* RbCdIrCl6 [C2]: PBEsol calculated band gap 2.22 eV